DFT results

Crystal	Space group	Case	Functional	Volume per atom [Å³ per atom]
tetragonal Ba2MgSe2F2	P-4m2	-	GGA-PBEsol	24
MgCdPbHgSe4	I-4	at 3 GPa	HSE	29
rhombohedral Al5N2PAs2	R3m	-	r²SCAN	17
tetragonal RhNi	I41/amd	-	MACE-MPA-0 (machine-learned potential)	13
rhombohedral Pb7Se3Te4	R-3m	R-3m-type order, 43% pairs of dissimilar atoms	GFN1-xTB (tight binding)	28
tetragonal Hf4VC2N3	I4mm	-	SevenNet-l3i5 (machine-learned potential)	12
cubic LiSrHfNbO6	F-43m	-	HSE	13
tetragonal TiGe	P4/mmm	-	HSE	16